Computed values

formula	space group	system	theory	remark	result	lab value
LiNbO3-type MgTiO3	R3c, rhombohedral	strontium at the titanium position (Sr_Ti), 1 in 8	DFT-HSE06	-	calculated max. energy gap near EF 2.309 eV; calculated electronic gap between occupied and empty levels 1.899 eV; net spin magnetic moment per cell 2 μ_B; largest atomic spin magnetic moment 0.530 μ_B	undoped MgTiO3 (geikielite, R-3): band gap 3.7 eV
InAl7P2As6	Pm	neutral As-on-P antisite (next to 4 Al), 32-atom cell	RS-DDH	-	calculated max. energy gap near EF 2.100 eV; calculated electronic gap between occupied and empty levels 2.100 eV	-
HfGe2SiO8	Pm, monoclinic	neutral silicon vacancy (V_Si), 48-atom cell	DD-r²SCANH	doubtful	calculated max. energy gap near EF 3.003 eV	-
Ba3SrNb2O9	P-3m1, trigonal	yttrium at the barium position (Y_Ba) (12-fold site), 1 in 9	BEEF-vdW	-	calculated max. energy gap near EF 3.067 eV; calculated electronic gap between occupied and empty levels 0.000 eV	-